- AlInGa10P8As4 (Cm): DFT (PBEsol) effective mass of electrons 0.09 m_e
- Sb$_{2}$SiTe$_{4}$ (R$\bar{3}$m), two-dimensional structure, 1L: hybrid DFT (HSE06) effective mass of electrons 0.10 m_e
- O$_{5}$SSr$_{2}$ (C2): DFT (PBEsol) effective mass of electrons 1.35 m_e
- Bi$_{2}$Sb$_{4}$Se$_{3}$Te$_{6}$ (Cm), two-dimensional structure, 1L: HSE12s effective mass of electrons 0.11 m_e